DFT results

Calculations on Ca on Al's site next to Ga on Al's site in wurtzite AlN (P63mc) (charge +1, spin 1, about C1 symmetry, nucleus: Ca with 5 N at 2.16 to 2.86 Å, part of the defect, 2.22 Å from the atom with the most spin) with PBEsol on HSE06 geometries (remark: the isotropic part lacks core polarization) yield an a_iso for calcium-43 of 4.66 MHz and an anisotropic ⁴³Ca hyperfine constant b (A∥ = a + 2b) of 3.39 MHz.
Calculations on niobium incorporated on the hafnium sublattice next to calcium incorporated on the hafnium sublattice (NbHf–CaHf) in monoclinic HfO2 (charge -2, spin 1/2, about C1 symmetry, nucleus: Ca with 7 O at 2.21 to 2.41 Å, part of the defect, 3.26 Å from the atom with the most spin) with DD-PBE0 on HSE06 geometries (remark: the isotropic part lacks core polarization) yield an a_iso for calcium-43 of -0.50 MHz and an anisotropic ⁴³Ca hyperfine constant b (A∥ = a + 2b) of -0.15 MHz.
Calculations on Ca on Ga's site next to interstitial H in β-Ga2O3 (C2/m) (charge +1, spin 1/2, on the Ga site with 6 O at a mean 2.00 Å, about C1 symmetry, nucleus: Ca with 6 O at 2.14 to 2.31 Å, part of the defect, 2.31 Å from the atom with the most spin) with PBEsol on HSE06 geometries (remark: the isotropic part lacks core polarization) yield an a_iso for calcium-43 of 2.19 MHz and an anisotropic ⁴³Ca hyperfine constant b (A∥ = a + 2b) of -0.24 MHz.
Calculations on Ca on Y's site next to F on O's site in cubic Y2O3 (Ia-3) (charge +1, spin 1/2, on the Y site with 6 O at a mean 2.28 Å, about C1 symmetry, nucleus: Ca with 5 O at 2.28 to 2.48 Å and 1 F at 2.43 Å, part of the defect, 2.48 Å from the atom with the most spin) with PBEsol on HSE06 geometries (remark: the isotropic part lacks core polarization) yield an a_iso for calcium-43 of 1.26 MHz and an anisotropic ⁴³Ca hyperfine constant b (A∥ = a + 2b) of -0.34 MHz.